thermal ALD of Mo on Mo(321) from MoO2Cl2, then H2, doses: 10 Pa for 2 s then 100 Pa for 10 s, with 5 s purges / a mean-field microkinetic model on r2SCAN+rVV10//rev-vdW-DF2 (worse than guessing on published processes) (remark: this model missed its lab check; every site acts as a step edge in the model; saturation is unsure, as dense layers rebuild the surface; no growth of Mo, with solid MoO2 favoured; that may be false, as this functional puts deposition too far uphill; not yet steady) / net Mo growth per cycle (200 °C): 0.00 atoms/nm²